First-principles data

crystal; space group; system; method; migration barrier for Mg by vacancies, by a learned potential [eV]
BaMg₃SnBiF; No. 129; ion: Mg, by: vacancy; the learned potential PET-MAD (on structures that it relaxed and DFT didn't); 0.50